* Y2AsTe (R-3m, No. 166): TM calculated energy band gap 0.0 eV